Formula, Symmetry, System, Method, Remark, Result
β-Si3N4(0001) with surface densities of 6.0 nm⁻² for NH2 and 6.0 nm⁻² for NH, -, "band of the antisymmetric N-H stretch of weakly hydrogen-bonded NH2 bonded to Si (one mode per cell) at the reacting site after the step N-H* + SiMe2(NMe2)2 → N-SiMe(NMe2)2* + CH4, 1.5 nm² per periodic cell", r2SCAN+rVV10, not checked against measurements; the product may have lower forms, absolute IR intensity A per cell (E-field perpendicular to the surface) 19 km/mol
Co substituting for Al at the Σ5 (210)[001] symmetric tilt grain boundary in L12 Al3Sc, -, areal solute density 0.89 atoms/nm², r2SCAN meta-GGA, -, "minimum Co–Al separation 2.37 Å; segregation-induced normal expansion of the grain boundary, relative to the undecorated boundary -0.12 Å"
reaction Ir(EtCp)(chd)(g) + 13 HCOOH(g) → Ir(s) + 26 CO(g) + 43/2 H2(g), -, "chd: 1,3-cyclohexadiene", r2SCAN+rVV10//rev-vdW-DF2, "this method missed its lab check, putting depositions too far uphill", "electronic energy of reaction 34.64 eV; ΔrG at 200 °C, pi = 1 bar for every gas 6.73 eV; ΔrG at 300 °C, pi = 1 bar for every gas 2.09 eV; ΔrG at 400 °C, pi = 1 bar for every gas -2.59 eV"
H⁺ dissociation from C10H9N2⁺ (the conjugate acid of C10H8N2) in aqueous medium, -, "ligand, in any protonation state: 2,2′-bipyridine", ωB97M-V/C-PCM//B3LYP-D4 with no outer waters and a literature proton hydration energy, the same calculation in ωB97M-V/SMD missed its lab check, pK_a at 25 °C 3.5
"AlN:Mg,O (layered hexagonal, planarity enforced, Mg = 2.08% of cations, O = 2.08% of anions)", -, "0 GPa, Al47MgN47O quasirandom supercell, single configuration", r2SCAN meta-GGA, not checked against measurements, a-axis lattice constant 3.296 Å; c-axis lattice parameter 4.146 Å
Ru(0001) fully covered with fcc-site H, -, "O atom (in HO4Ru; bonded to Ru, and to 3 Ru of the surface) of reacted RuO4 (turned into HO4Ru (with H from the slab, on Ru)), coverage 0.99 × 10¹⁴ cm⁻²", RPBE ΔSCF on r2SCAN+rVV10 geometries, "its lab check passed, but had no case like this; other products may be lower", BE(O 1s) relative to the Fermi edge with single-line experimental calibration 530.83 eV
non-crystalline SiO2 with 4.1 surface OH groups per square nanometer, -, "inhibitor layer of imidazole (bound by imidazole → imidazole*), inhibitor coverage 0.7 nm⁻² (molecules), 1.45 nm² cell", r2SCAN+rVV10, one patch of a glass that a learned potential made; the slab has a lower form; this layer may not form, average Bader charge on each molecule's largest adsorbed fragment 0.09 e; change in the cell's dipole moment from the uninhibited surface (positive if its positive end points outward) -0.08 e Å
InAs (F-43m) at a substitutional Zn doping level of 5.6×10²⁰ cm⁻³ (In-site dopant fraction x = 3.12%), -, "neutral dopants in a periodic supercell, lattice constants fixed at the undoped r2SCAN+rVV10 values, without SOC", LAK on r2SCAN geometries, the same calculation in HSE06 missed its lab check, blue shift of the absorption edge 0.343 eV; hole optical mass 0.496 m_e; unscreened plasma energy ħω_p 1.24 eV
amorphous InZnO_x (In/Zn = 1/3), -, O atom (of those within 4 Å) whose 1s level changes most at an O vacancy (charge 0), LAK with a full core hole on r2SCAN geometries, such values missed their lab check; a learned potential made the glass; most sites may ionize in a larger cell; some sites aren't minima in HSE06; some sites include a lasting rearrangement of the glass, "O K-edge XAS centroid shift std. dev. (1σ, 16 sites) 0.14 eV; ⟨ΔE_centroid⟩ (O K-edge XAS, same atom with defect minus without, mean over the 3 sites bonded to 3 In and 1 Zn) -0.03 eV; ⟨ΔE_centroid⟩ (O K-edge XAS, same atom with defect minus without, mean over the 8 sites bonded to 1 In and 3 Zn) -0.02 eV; shift of the centroid of the O K-edge absorption (relative to the same atom without the defect, mean over the 3 sites where it's bonded to 4 Zn) -0.03 eV"
N vacancy near the interface of Si3N4 on the polar faces of Al0.25Ga0.75N, -, "3.4 Å into the amorphous Si3N4 from interface 1, the metal face, (0001), of Al0.25Ga0.75N against Si3N4, at a site bonded to 3 Si", r2SCAN meta-GGA, one site in one model; shallow levels aren't counted; includes a wider rearrangement of the stack, most stable defect charge state with the Fermi energy at the valence-band maximum of Al0.25Ga0.75N 1 e; stable charge state at the CBM of Al0.25Ga0.75N -1 e
a-In–Ga–Zn–O with cation ratio In:Ga:Zn = 1:4:1, -, "In atom (neighbours O at 2.11, 2.11, 2.13, 2.16, 2.30 and 2.33 Å; nearest metal Ga at 3.03 Å; 3.62 Å from the defect) at an O vacancy (charge +1; the missing O was bonded to 2 Ga and 1 Zn; nearest metals Zn at 1.8 Å, Ga at 1.8 Å, Ga at 2.3 Å, Zn at 3.5 Å and In at 3.6 Å)", r2SCAN meta-GGA, not checked against measurements; a learned potential made the glass; this method's Ga and In couplings were 30 to 70% too small in two measured radicals; the isotropic part lacks core polarization; this form is never the stable one in HSE06, isotropic part of the ¹¹⁵In hyperfine tensor 44.3 MHz; smallest-magnitude principal value of the ¹¹⁵In hyperfine tensor 43.6 MHz; A_mid(¹¹⁵In) (hyperfine principal value of intermediate magnitude) 43.6 MHz; ¹¹⁵In A-tensor principal value (largest by absolute value) 45.5 MHz
surface-bound BHN(C(CH3)(NCH(CH3)2))(CH(CH3)2) on the Co(0001) slab, -, -, rev-vdW-DF2, -, Bader charge on the adsorbate (net) -0.18 e; Δφ on adsorption at 1.33 nm² per adsorbate -1.51 eV; wavenumber of the stiffest harmonic adsorbate mode 3145 cm⁻¹
clean (100) surface of TiN, -, "reaction MoO2Cl2 → MoO2Cl* + Cl* at a full inhibitor layer of butyltrihydroxysilane (bound by Si(nBu)(OH)3 → SiC4H11O3* + ½ H2; 5.6 per nm²), less one molecule per cell,, 1.78 nm² slab cell, gas phase at 10 Pa", transition-state theory on optB88-vdW//r2SCAN+rVV10, "not checked against measurements; from a constrained structure, not a true saddle; with estimated vibrations", log10(k/s⁻¹) from the adsorbed state at 400 °C 6.2
(111) HfSi surface, No. 62, "outer planes as cut: Hf/Si/Si/Hf at depths of 0.0/0.7/1.0/1.7 Å, axes: 6.9 × 3.8 × 5.2 Å", r2SCAN+rVV10//rev-vdW-DF2, not checked against measurements, surface energy γ 2.56 J m⁻²
non-crystalline TiO2 with 4.1 surface OH groups per square nanometer, -, "tricarbonyl(trimethylenemethane)ruthenium adsorbed on a full inhibitor layer of (dimethylamino)trimethylsilane (bound by SiMe3(NMe2) + H* → SiC3H9* + C2H7N; 3.4 per nm²), less one molecule per cell,, in-plane cell area 1.46 nm²", ωB97M-V//r2SCAN+rVV10, not checked against measurements; one patch of a glass that a learned potential made, molecular adsorption energy (negative if bound) -0.66 eV
"AlMe3 adsorbed on fluorinated monoclinic HfO2(001), with 7.6 bridging F per nm²", -, 0.95 intact molecules per nm², RPA@PBEsol//r2SCAN+rVV10, "not checked against measurements; one of several forms of this termination; counts from the monomer, though the vapour can be largely dimers; the surface is metastable, as it has a lower form", Ead (negative values indicate attraction to the surface) -1.53 eV